Q: What does r2SCAN+rVV10 give for the nonpolar orthorhombic Pbcn polymorph of HfO2 at an Mg cation fraction of 3.12% and a compensating O-vacancy site fraction of 1.56% (film constrained in plane to the (001) net of the polar phase, biaxially strained by -1%, own lowest-energy orientation, alloy modeled by one Hf31MgO63 SQS) (remark: not checked against measurements)?
A: The smallest pseudocubic lattice constant is 4.965 angstrom, the intermediate edge length of the pseudocubic cell is 5.171 angstrom and the length of the longest pseudocubic cell edge is 5.649 angstrom.

Q: What does r2SCAN+rVV10 give for monoclinic P21/c ZrO2 with uncompensated V_O on 1.56% of the O sites (lattice-matched to the (111) plane of the polar phase at 0% biaxial strain, in its own lowest-energy orientation, Zr32O63 supercell) (remark: not checked against measurements; the monoclinic phase is strongly distorted)?
A: The smallest pseudocubic lattice constant is 5.090 angstrom, the intermediate edge length of the pseudocubic cell is 5.195 angstrom and the length of the longest pseudocubic cell edge is 5.399 angstrom.

Task: estimate the r2SCAN+rVV10 result for t-HfO2:Gd (P42/nmc) with 6.25% Gd on the cation sublattice and 1.56% charge-compensating V_O on the O sublattice (film constrained in plane to the (001) net of the polar phase, biaxially strained by +1%, own lowest-energy orientation, alloy modeled by one Hf30Gd2O63 SQS) (remark: not checked against measurements; the tetragonal cell is distorted, and is tetragonal only on average).
Answer: smallest pseudocubic lattice constant 5.087 angstrom, intermediate edge length of the pseudocubic cell 5.161 angstrom and length of the longest pseudocubic cell edge 5.303 angstrom

Q: What does DFT (PBEsol) give for O-deficient, La-doped monoclinic ZrO2 (P21/c), 12.5% of cation sites holding La and 3.12% of O sites empty for charge neutrality (film constrained in plane to the (001) net of the polar phase, biaxially strained by -2%, own lowest-energy orientation, alloy modeled by one Zr28La4O62 SQS) (remark: not checked against measurements)?
A: The smallest pseudocubic lattice constant is 5.025 angstrom, the intermediate edge length of the pseudocubic cell is 5.152 angstrom and the length of the longest pseudocubic cell edge is 5.460 angstrom.

Q: What does r2SCAN+rVV10 give for antipolar orthorhombic (Pbca) ZrO2 with Gd on 3.12% of the cation sites, Sc on 3.12% of the cation sites and compensating vacancies on 1.56% of the O sites (stress-free, one quasi-random Zr30GdScO63 cell) (remark: not checked against measurements)?
A: The smallest pseudocubic lattice constant is 5.039 angstrom, the intermediate edge length of the pseudocubic cell is 5.104 angstrom and the length of the longest pseudocubic cell edge is 5.264 angstrom.

Task: estimate the r2SCAN+rVV10 result for antipolar orthorhombic (Pbca) ZrO2 with Al on 12.5% of the cation sites and Ta on 12.5% of the cation sites (stress-free, one quasi-random Zr24Al4Ta4O64 cell) (remark: not checked against measurements).
Answer: smallest pseudocubic lattice constant 4.960 angstrom, intermediate edge length of the pseudocubic cell 5.034 angstrom and length of the longest pseudocubic cell edge 5.193 angstrom

Q: What does DFT (PBEsol) give for monoclinic (P21/c) HfO2 with Si on 3.12% of the cation sites and uncompensated vacancies on 3.12% of the O sites (stress-free, one quasi-random Hf31SiO62 cell) (remark: not checked against measurements)?
A: The smallest pseudocubic lattice constant is 5.109 angstrom, the intermediate edge length of the pseudocubic cell is 5.149 angstrom and the length of the longest pseudocubic cell edge is 5.284 angstrom.

Task: estimate the DFT (PBEsol) result for polar orthorhombic (Pca21) ZrO2 (clamped to the polar phase's (111) plane at +1% biaxial strain, in its own lowest orientation) (remark: not checked against measurements).
Answer: smallest pseudocubic lattice constant 5.070 angstrom, intermediate edge length of the pseudocubic cell 5.086 angstrom and length of the longest pseudocubic cell edge 5.281 angstrom

Task: estimate the DFT (r2SCAN) result for antipolar orthorhombic (Pbca) ZrO2 with Y on 12.5% of the cation sites and compensating vacancies on 3.12% of the O sites, with the dopants clustered on neighbouring sites (variable-cell relaxation to zero stress, Zr28Y4O62 supercell).
Answer: smallest pseudocubic lattice constant 5.096 angstrom, intermediate edge length of the pseudocubic cell 5.165 angstrom and length of the longest pseudocubic cell edge 5.269 angstrom

Q: What does DFT (PBEsol) give for (Al, Sc)-codoped Hf0.5Zr0.5O2 in the antipolar Pbca structure (6.25% and 6.25% cation substitution, respectively, with compensating vacancies at 3.12% of O sites) (unstressed, disorder represented by a single Hf14Zr14Al2Sc2O62 quasirandom cell) (remark: not checked against measurements)?
A: The smallest pseudocubic lattice constant is 5.008 angstrom, the intermediate edge length of the pseudocubic cell is 5.042 angstrom and the length of the longest pseudocubic cell edge is 5.181 angstrom.

Task: estimate the DFT (LDA) result for tetragonal P42/nmc HfO2 with Si substituting 12.5% of the cations (unstressed, disorder represented by a single Hf28Si4O64 quasirandom cell) (remark: not checked against measurements; the tetragonal cell is distorted, and is tetragonal only on average).
Answer: smallest pseudocubic lattice constant 4.964 angstrom, intermediate edge length of the pseudocubic cell 4.980 angstrom and length of the longest pseudocubic cell edge 5.149 angstrom

Task: estimate the DFT (r2SCAN) result for monoclinic P21/c Hf0.25Zr0.75O2 with uncompensated V_O on 4.69% of the O sites (unstressed, disorder represented by a single Zr24Hf8O61 quasirandom cell) (remark: not checked against measurements).
Answer: smallest pseudocubic lattice constant 5.138 angstrom, intermediate edge length of the pseudocubic cell 5.216 angstrom and length of the longest pseudocubic cell edge 5.300 angstrom

Q: What does r2SCAN+rVV10 give for Sr-doped antipolar orthorhombic Pbca HfO2 with 3.12% Sr on the cation sites and 1.56% charge-compensating O vacancies on the O sites (film constrained in plane to the (001) net of the polar phase, biaxially strained by +3%, own lowest-energy orientation, alloy modeled by one Hf31SrO63 SQS) (remark: not checked against measurements)?
A: The smallest pseudocubic lattice constant is 4.888 angstrom, the intermediate edge length of the pseudocubic cell is 5.173 angstrom and the length of the longest pseudocubic cell edge is 5.401 angstrom.

Task: estimate the DFT (r2SCAN) result for monoclinic (P21/c) HfO2 with Be on 3.12% of the cation sites and compensating vacancies on 1.56% of the O sites (clamped to the polar phase's (001) plane at 0% biaxial strain, in its own lowest orientation, one quasi-random Hf31BeO63 cell) (remark: not checked against measurements).
Answer: smallest pseudocubic lattice constant 5.045 angstrom, intermediate edge length of the pseudocubic cell 5.248 angstrom and length of the longest pseudocubic cell edge 5.271 angstrom

Task: estimate the DFT (PBEsol) result for Sr-Ta co-doped m-ZrO2 (P21/c), 3.12 cat% Sr and 6.25 cat% Ta (unstressed, disorder represented by a single Zr29Ta2SrO64 quasirandom cell) (remark: not checked against measurements).
Answer: smallest pseudocubic lattice constant 5.133 angstrom, intermediate edge length of the pseudocubic cell 5.218 angstrom and length of the longest pseudocubic cell edge 5.294 angstrom

Task: estimate the DFT (LDA) result for tetragonal (P42/nmc) ZrO2 with Al on 6.25% of the cation sites and compensating vacancies on 1.56% of the O sites (clamped to the polar phase's (111) plane at +3% biaxial strain, in its own lowest orientation, one quasi-random Zr30Al2O63 cell) (remark: not checked against measurements; the tetragonal cell is distorted, and is tetragonal only on average).
Answer: smallest pseudocubic lattice constant 5.066 angstrom, intermediate edge length of the pseudocubic cell 5.073 angstrom and length of the longest pseudocubic cell edge 5.177 angstrom

Task: estimate the hybrid DFT (HSE06) result for Sc-doped t-Hf0.5Zr0.5O2 (P42/nmc) with 6.25% cation substitution, 1.56% charge-compensating and 3.12% uncompensated O vacancies per O site (unstressed, disorder represented by a single Hf15Zr15Sc2O61 quasirandom cell) (remark: not checked against measurements; the tetragonal cell is distorted, and is tetragonal only on average).
Answer: smallest pseudocubic lattice constant 5.069 angstrom, intermediate edge length of the pseudocubic cell 5.071 angstrom and length of the longest pseudocubic cell edge 5.163 angstrom

Q: What does hybrid DFT (HSE06) give for Gd-Nb co-doped m-ZrO2 (P21/c), 3.12 cat% Gd and 3.12 cat% Nb (unstressed, disorder represented by a single Zr30GdNbO64 quasirandom cell) (remark: not checked against measurements)?
A: The smallest pseudocubic lattice constant is 5.157 angstrom, the intermediate edge length of the pseudocubic cell is 5.202 angstrom and the length of the longest pseudocubic cell edge is 5.331 angstrom.

Task: estimate the r2SCAN+rVV10 result for Si:HfO2, tetragonal P42/nmc, 12.5% cation-site substitution, dopants ordered into adjacent cation planes in turn perpendicular to the polar-phase c axis (variable-cell relaxation to zero stress, Hf28Si4O64 supercell) (remark: not checked against measurements; the tetragonal cell is distorted, and is tetragonal only on average).
Answer: smallest pseudocubic lattice constant 4.993 angstrom, intermediate edge length of the pseudocubic cell 4.995 angstrom and length of the longest pseudocubic cell edge 5.214 angstrom

Q: What does hybrid DFT (HSE06) give for ZrO2 in the monoclinic P21/c phase with cation-site fractions of 12.5% Gd and 6.25% Ge and a compensating O-site vacancy fraction of 3.12% (unstressed, disorder represented by a single Zr26Gd4Ge2O62 quasirandom cell) (remark: not checked against measurements)?
A: The smallest pseudocubic lattice constant is 5.155 angstrom, the intermediate edge length of the pseudocubic cell is 5.207 angstrom and the length of the longest pseudocubic cell edge is 5.382 angstrom.

Q: What does DFT (r2SCAN) give for monoclinic (P21/c) ZrO2 with Be on 9.38% of the cation sites and compensating vacancies on 4.69% of the O sites (stress-free, one quasi-random Zr29Be3O61 cell) (remark: not checked against measurements)?
A: The smallest pseudocubic lattice constant is 5.157 angstrom, the intermediate edge length of the pseudocubic cell is 5.192 angstrom and the length of the longest pseudocubic cell edge is 5.335 angstrom.

Task: estimate the DFT (r2SCAN) result for W-substituted HfO2 in the antipolar orthorhombic Pbca structure with 12.5% dopant and 6.25% compensating vacancies, both on the cation sublattice (unstressed, disorder represented by a single Hf26W4O64 quasirandom cell) (remark: not checked against measurements).
Answer: smallest pseudocubic lattice constant 4.973 angstrom, intermediate edge length of the pseudocubic cell 5.060 angstrom and length of the longest pseudocubic cell edge 5.209 angstrom

Task: estimate the DFT (LDA) result for t-HfO2:Sr (P42/nmc) with 3.12% Sr on the cation sublattice and 1.56% charge-compensating V_O on the O sublattice (unstressed, disorder represented by a single Hf31SrO63 quasirandom cell) (remark: not checked against measurements; the tetragonal cell is distorted, and is tetragonal only on average).
Answer: smallest pseudocubic lattice constant 5.038 angstrom, intermediate edge length of the pseudocubic cell 5.039 angstrom and length of the longest pseudocubic cell edge 5.114 angstrom

Q: What does r2SCAN+rVV10 give for Ca-doped antipolar orthorhombic Pbca ZrO2 with 3.12% Ca on the cation sites and 1.56% charge-compensating O vacancies on the O sites (film constrained in plane to the (111) net of the polar phase, biaxially strained by -3%, own lowest-energy orientation, alloy modeled by one Zr31CaO63 SQS) (remark: not checked against measurements)?
A: The smallest pseudocubic lattice constant is 4.992 angstrom, the intermediate edge length of the pseudocubic cell is 5.057 angstrom and the length of the longest pseudocubic cell edge is 5.207 angstrom.